amorphous Al2O3/amorphous SiO2 heterostructure, O vacancy with added 2 H (charge 0; 0.8 Å into the amorphous Al2O3 from the interface; nearest its centre are H at 0.7 Å, H at 1.2 Å and Al at 1.7 Å) in a stack / PBEsol on HSE06 geometries (remark: atoms' shifts narrowly missed their lab check; one small model of the interface) / initial-state Al 2p binding-energy shift caused by the defect (one atom 1.7 Å from the defect's centre) 0.71 eV / initial-state Si 2p binding-energy shift caused by the defect (one atom 2.1 Å from the defect's centre) 0.37 eV / initial-state O 1s binding-energy shift caused by the defect (one atom 2.5 Å from the defect's centre) 0.12 eV / initial-state O 1s binding-energy shift caused by the defect (one atom 2.6 Å from the defect's centre) 0.30 eV / initial-state O 1s binding-energy shift caused by the defect (one atom 2.7 Å from the defect's centre) 0.36 eV / initial-state O 1s binding-energy shift caused by the defect (one atom 2.8 Å from the defect's centre) 0.20 eV